At the G0W0+BSE level, ScInN2 in Cmmm (1 + 1 superlattice) shows a median optical excitation energy of 5.666 eV. At the DFT (r2SCAN) level, Ca2ZnCdP2 in Cm (1 + 1 superlattice) shows a median optical excitation energy of 3.643 eV. According to hybrid DFT (HSE06), GeSe2 in I-42d has a median optical excitation energy of 5.674 eV. According to DFT (PBEsol), NaNbO3 in P4mm has a median optical excitation energy of 5.400 eV.